PBE+U run on Gd2Ni3Ge5 (space group Ibam) finished: magnetic moment per atom = 0.00 μ_B/atom
MS2 run on Ta2Mo3Co3 (space group Amm2) finished: electronic DOS in a window of about ±0.2 eV centered on the Fermi energy = 1.170 states/eV per atom